[HISS] rhombohedral Ba2Pt2Al in #166: theoretical bandgap = 0.00 eV